DFT results

Formula; Space group; Case; Theory; net spin magnetization summed over all Hf sites [electrons]; net spin magnetization summed over all O sites [electrons]; net spin magnetization summed over all Sc sites [electrons]; net spin magnetization summed over all W sites [electrons]
monoclinic HfO2; P21/c; Sc on Hf's site next to W on Hf's site, charge 0, spin 1/2, about C1 symmetry; hybrid DFT (HSE06); 0.03; 0.21; 0.00; 0.76